Task: estimate the PBE result for a neutral Zr vacancy in rhombohedral Zr3O (space group R-3c, #167) (32-atom simulation cell).
Answer: density of states within about 0.4 eV of the Fermi level 0.721 states/eV per atom

Q: What does PBEsol give for a tetragonal Fe2CoAl(110) slab (space group P4/mmm, #123) (7.7 Å thin film)?
A: The work function is 4.71 eV.

Q: What does PBEsol give for a neutral Co self-interstitial in fluorite-type cobalt disilicide (space group Fm-3m, #225) (24-atom supercell, Co-rich conditions)?
A: The formation energy is -0.51 eV.

Task: estimate the r2SCAN result for hexagonal NbWMo2S8 (space group P-6m2, #187) (remark: doubtful: it includes the strain energy of another functional's geometry).
Answer: formation energy -1.01 eV per atom

Task: estimate the PBEsol result for a trigonal Cd3ZnSe4(11-20) slab (space group P3m1, #156) (6.3 Å thin film).
Answer: surface energy 0.31 J/m²

Task: estimate the PBE result for the (001) surface of V2WGe6 (space group C222) (6.6 Å film).
Answer: calculated band gap 0.00 eV

Task: estimate the PET-OMat-S+D3(BJ) (machine-learned potential) result for a Nb atom occupying a Ti lattice site in monoclinic HfTiCl8 (space group P2, #3) (1 of 4 replaced).
Answer: substitution energy 1.76 eV

Q: What does HSE06 give for a sheet of VCrBr5Cl (remark: doubtful)?
A: The electron affinity is 4.84 eV.

Task: estimate the PBE0@PBE result for As substituting for N in BN (space group F-43m) (1 in 27).
Answer: calculated widest gap near the Fermi level 5.083 eV and calculated gap between filled and empty levels 5.083 eV
When undoped BN (zincblende, F-43m) is measured, the band gap is 6.4 eV (300 K, indirect).

Task: estimate the LDA result for a sheet of hexagonal InGaSe2 (space group P63mc, #186) (1-layer-thick film) (remark: doubtful).
Answer: electron affinity 4.83 eV

Q: What does PBE+D3 give for a monoclinic Hg6SeTe5(010) slab (space group Cm, #8) (13.7 Å thin film)?
A: The ionization energy is 4.76 eV.

Q: What does PBEsol give for a neutral Cd vacancy in defect chalcopyrite cadmium gallium telluride (35 atoms per supercell, pure elements as reference) (remark: doubtful)?
A: The formation energy is 2.09 eV.

Task: estimate the PBE+D3(BJ) result for W3MoSe4Te2S2 (space group Pm).
Answer: mean distance from Te to its 3 nearest neighbours 2.710 Å and mean distance from S to its 3 nearest neighbours 2.415 Å

Q: What does PBE0@PBE give for a monoclinic InGa4AlN6(010) slab (space group Cm, #8) (4.9 Å thin film)?
A: The ionization energy is 6.91 eV.

Task: estimate the LDA result for a neutral Zr vacancy in ZrO2 (space group P42/nmc) (24-atom cell, Zr-rich) (remark: doubtful: it includes the strain energy of another functional's geometry).
Answer: formation energy 17.49 eV

Q: What does PBE give for the (110) surface of Ni2AuBi (space group Fm-3m) (4.4 Å film)?
A: The surface energy is 0.80 J/m².